| Compound | Case | Method | Remark | log10 of the net turnover frequency in s⁻¹ at 150 °C, neglecting competing reactions | log10 of the net turnover frequency in s⁻¹ at 250 °C, neglecting competing reactions | log10 of the net turnover frequency in s⁻¹ at 350 °C, neglecting competing reactions |
|---|---|---|---|---|---|---|
| amorphous SiO2 with 4.1 OH per nm² | reaction O-[C4H12NSi]* + HfCp(OMe)3 → O-Hf(C5H5)(OMe)2* + [C4H12NSi]OMe (HfCp(OMe)3 = (cyclopentadienyl)trimethoxohafnium) at a full inhibitor layer of bis(dimethylamino)dimethylsilane (bound by SiMe2(NMe2)2 + H* → SiC4H12N* + C2H7N; 2.1 per nm²), less one molecule per cell,, 1.45 nm² cell, gas at 10 Pa | transition-state theory on HSE06-D3(BJ)//r²SCAN+rVV10 | not checked against measurements; from a constrained structure, not a true saddle; one patch of a glass that a learned potential made; the reference layer relaxed to a lower form; the slab has a lower form; with estimated vibrations | -15.6 | -13.7 | -12.3 |